Task: estimate the DFT-r2SCAN result for cubic GeTe.
Answer: D_calc 6.23 g/cm^3, ΔE vs. competing phases 70 meV per atom and cohesive energy of the solid 3.07 eV atom⁻¹
Experiment gives it a density of 6.14 g/cm³ (halite). Experiment gives GeTe (R3m) a cohesive energy of 589 kJ/mol (heats of formation).